DFT results

crystal  symmetry  system  functional  mean atomic volume [Å3/atom]
Hf₂SnSSe₅  P3m1, No. 156  -  rev-vdW-DF2  25
TaZrInAl  P4mm, No. 99  -  r²SCAN+SOC  19
Ag₂InBi₃  Amm2, No. 38  +0.5% biaxial strain in the (001) plane  GGA-PBEsol  26
Pb2Cd2S3Se  P4/mmm  -  r²SCAN  24
Sn₂PSe₂  R3̄m, No. 166  -0.8% uniaxial strain along [11-20]  rev-vdW-DF2  24
chromium gallium carbide MAX phase  -  -2% biaxial strain in the (0001) plane  GGA-PBEsol  10
CaS₂C₂O₆F₆  R3̄, No. 148  -  PET-OMat-S+D3(BJ) (machine-learned potential)  15
Ca3STe2  P-3m1  -  HSE  29